Calculated properties

Sc2Bi2TeSe (space group P4mm), +2% biaxial strain in the (100) plane; HSE03; atomic volume: 26.5 Å³/atom
orthorhombic Sc₄CSeS₂ (space group Cccm); r2SCAN; calculated density: 4.008 g/cm^3; average nearest-neighbor distance ⟨d_NN⟩: 2.449 Å; unit-cell parameter a: 7.294 Å; b-axis length: 10.46 Å; unit cell dimension c: 7.276 Å
Sr2GeO4 (space group Fddd), +1.6% uniaxial strain along [100]; PBEsol; m_e*: 0.39 m₀
TiZr3SiGe (space group P-6m2); SCAN; density of states within about 0.2 eV of the Fermi energy: 0.271 states/eV per atom